When MgLa2SiO6 (space group I4/m) (-2.4% biaxial strain in the (001) plane) is calculated with mBEEF, the elastic strain energy is 14.85 meV per atom and the mean in-plane stress (negative in compression) is -9.027 GPa. When Al3AsSb2 (space group I-4m2, tetragonal) (+3% strain along the [001] axis, no transverse cell relaxation) is calculated with r2SCAN+rVV10, the elastic strain energy is 7.015 meV per atom and the uniaxial stress (+ tensile, − compressive) is 2.760 GPa.